Simulation summary

At the r2SCAN ΔSCF on r2SCAN+rVV10 geometries level, a surface Zn atom (bonded to 3 O and 2 F; 1.1 Å below the surface's top heavy atom; one of 6 alike) of fluorinated wurtzite ZnO(0001), with 5.6 bridging F per nm² (remark: its lab check passed, but had no case like this; the slab has an unscreened polarization field) shows a final-state (screening) part of the Zn 2p3/2 shift (relative to the substrate's own line) of 0.53 eV.